1. Cr2S3Se [P3m1], neutral V(Se), supercell size: 24 atoms: PBEsol+DMFT largest paramagnetic-state d-shell local moment at long times 1.623 μ_B, largest unscreened (instantaneous) d-shell local moment 2.440 μ_B
2. Cr2PdTe6 [P-31m]: PBEsol+DMFT largest paramagnetic-state d-shell local moment at long times 3.190 μ_B, largest unscreened (instantaneous) d-shell local moment 3.436 μ_B
3. MgSc3Pd2(110) [P4/mmm], thickness t = 7.1 Å: PBEsol+DMFT largest paramagnetic-state d-shell local moment at long times 0.000 μ_B, largest unscreened (instantaneous) d-shell local moment 0.764 μ_B, quasiparticle mass renormalisation 1.002
4. CaNbO3 [Pnma], (100) surface, 8.5 Å film: PBEsol+DMFT largest paramagnetic-state d-shell local moment at long times 0.384 μ_B, largest unscreened (instantaneous) d-shell local moment 1.496 μ_B, quasiparticle mass renormalisation 1.441
5. Cs2MnF2Cl4 [I4/mmm]: PBEsol+DMFT largest paramagnetic-state d-shell local moment at long times 3.145 μ_B, largest unscreened (instantaneous) d-shell local moment 3.334 μ_B
6. TmMn2Ge2 [I4/mmm], (100) surface, 3.9 Å film: PBEsol+DMFT largest paramagnetic-state d-shell local moment at long times 3.092 μ_B, largest unscreened (instantaneous) d-shell local moment 3.339 μ_B
7. orthorhombic barium vanadium sulfide(110), thickness t = 17.2 Å: PBEsol+DMFT largest paramagnetic-state d-shell local moment at long times 0.894 μ_B, largest unscreened (instantaneous) d-shell local moment 1.884 μ_B, quasiparticle mass renormalisation 1.692
8. Ta4VC4 [I4/m]: PBEsol+DMFT largest paramagnetic-state d-shell local moment at long times 0.368 μ_B, largest unscreened (instantaneous) d-shell local moment 1.819 μ_B, quasiparticle mass renormalisation 1.205
9. C38-type manganese aluminum germanide, In(Ge), 1-in-8 replacement: PBEsol+DMFT largest paramagnetic-state d-shell local moment at long times 2.195 μ_B, largest unscreened (instantaneous) d-shell local moment 2.743 μ_B
10. VSn2 [P6422]: PBEsol+DMFT largest paramagnetic-state d-shell local moment at long times 0.791 μ_B, largest unscreened (instantaneous) d-shell local moment 2.179 μ_B, quasiparticle mass renormalisation 1.729
11. HoNi2Ge2(100) [I4/mmm], thickness t = 4.0 Å: PBEsol+DMFT (remark: not the ground state) largest paramagnetic-state d-shell local moment at long times 0.062 μ_B, largest unscreened (instantaneous) d-shell local moment 0.990 μ_B, quasiparticle mass renormalisation 1.140
12. Ti2Au3 [I4/mmm]: PBEsol+DMFT largest paramagnetic-state d-shell local moment at long times 0.442 μ_B, largest unscreened (instantaneous) d-shell local moment 1.699 μ_B, quasiparticle mass renormalisation 1.392
13. ScCr2Te4(001) [C2/m], thickness t = 12.2 Å: PBEsol+DMFT largest paramagnetic-state d-shell local moment at long times 4.242 μ_B, largest unscreened (instantaneous) d-shell local moment 4.339 μ_B
14. MgTi4InN2 [P-6m2]: PBEsol+DMFT largest paramagnetic-state d-shell local moment at long times 0.135 μ_B, largest unscreened (instantaneous) d-shell local moment 1.587 μ_B, quasiparticle mass renormalisation 1.214
15. FeAuSb4(010) [P21/c], thickness t = 12.8 Å: PBEsol+DMFT largest paramagnetic-state d-shell local moment at long times 0.663 μ_B, largest unscreened (instantaneous) d-shell local moment 1.825 μ_B, quasiparticle mass renormalisation 1.396
16. Zr2IrCo3 [R-3m]: PBEsol+DMFT largest paramagnetic-state d-shell local moment at long times 0.275 μ_B, largest unscreened (instantaneous) d-shell local moment 1.497 μ_B
17. potassium hexachloromanganate(II) [Im-3m], neutral V(Cl), supercell size: 44 atoms: PBEsol+DMFT largest paramagnetic-state d-shell local moment at long times 4.875 μ_B, largest unscreened (instantaneous) d-shell local moment 4.888 μ_B
18. Mo2VReTe8 [Imm2], neutral Vac(Te) (site 2 of 4), supercell size: 24 atoms: PBEsol+DMFT largest paramagnetic-state d-shell local moment at long times 0.947 μ_B, largest unscreened (instantaneous) d-shell local moment 2.006 μ_B
19. dicobalt germanide [P4/nmm]: PBEsol+DMFT largest paramagnetic-state d-shell local moment at long times 0.433 μ_B, largest unscreened (instantaneous) d-shell local moment 1.465 μ_B
20. 1T-titanium diselenide, Mn(Ti), 1-in-9 replacement: PBEsol+DMFT largest paramagnetic-state d-shell local moment at long times 3.114 μ_B, largest unscreened (instantaneous) d-shell local moment 3.353 μ_B
21. RuCo2Ni [R3m]: PBEsol+DMFT largest paramagnetic-state d-shell local moment at long times 0.849 μ_B, largest unscreened (instantaneous) d-shell local moment 1.646 μ_B, quasiparticle mass renormalisation 2.032
22. MoIr3O8 [R-3]: PBEsol+DMFT largest paramagnetic-state d-shell local moment at long times 0.502 μ_B, largest unscreened (instantaneous) d-shell local moment 1.731 μ_B
23. MoMn2Al(110) [P4/mmm], thickness t = 6.2 Å: PBEsol+DMFT largest paramagnetic-state d-shell local moment at long times 1.733 μ_B, largest unscreened (instantaneous) d-shell local moment 2.580 μ_B, quasiparticle mass renormalisation 2.943
24. CoMnS3 [P21/m]: PBEsol+DMFT largest paramagnetic-state d-shell local moment at long times 2.395 μ_B, largest unscreened (instantaneous) d-shell local moment 2.834 μ_B